DFT results

With r2SCAN meta-GGA, we obtain for Cr2ZrTi2CP4 [Imm2] a density of electronic states g(E) within roughly 0.2 eV on either side of the Fermi level of 0.473 states/eV per atom, a spin polarization near the Fermi level of 32.54 % and a largest local magnetic moment (spin contribution) of 3.072 Bohr magnetons. With OFR2, we obtain for rock-salt GaTe (+1.5% uniaxial strain along [001], other dimensions held) a density of electronic states g(E) within roughly 0.2 eV on either side of the Fermi level of 0.404 states/eV per atom, an average band velocity magnitude at EF of 11.09 10⁵ m/s, a strain energy per atom of 0.705 meV atom⁻¹ and a longitudinal stress in uniaxial tension (+) or compression (−) of 1.307 GPa. With DFT (PBEsol), we obtain for GaZr5HfSb2 [Amm2] (-3% biaxial strain in the (001) plane) a density of electronic states g(E) within roughly 0.2 eV on either side of the Fermi level of 0.340 states/eV per atom, a strain energy per atom of 26.66 meV atom⁻¹ and an avg. in-plane stress (+ = tension) of -6.852 GPa. With DFT-LDA, we obtain for PbCdP2 [P-4m2] a density of electronic states g(E) within roughly 0.2 eV on either side of the Fermi level of 0.113 states/eV per atom. Calculations on SnGePb8 [Imm2] with r2SCAN meta-GGA yield a density of electronic states g(E) within roughly 0.2 eV on either side of the Fermi level of 0.231 states/eV per atom. Calculations on Mg4Ca3Sr [P4/mmm] with vdW-DF-cx yield a density of electronic states g(E) within roughly 0.2 eV on either side of the Fermi level of 0.838 states/eV per atom, a G_VRH of 15.53 GPa, an aggregate Young's modulus Y (VRH) of 38.35 GPa, an elastic stiffness constant C11 of 51.74 GPa, an elastic stiffness constant C12 of 2.06 GPa and an elastic stiffness constant C13 of 18.54 GPa. Calculations on Ni7Rh [Fm-3m] with PBEsol+SOC yield a density of electronic states g(E) within roughly 0.2 eV on either side of the Fermi level of 1.700 states/eV per atom, a largest local magnetic moment (spin contribution) of 0.762 Bohr magnetons and a magnitude of the largest atomic orbital magnetic moment of 0.064 Bohr magnetons. With r²SCAN+rVV10, we obtain for AuSbTe2 [Amm2] a density of electronic states g(E) within roughly 0.2 eV on either side of the Fermi level of 0.383 states/eV per atom and an average band velocity magnitude at EF of 8.863 10⁵ m/s.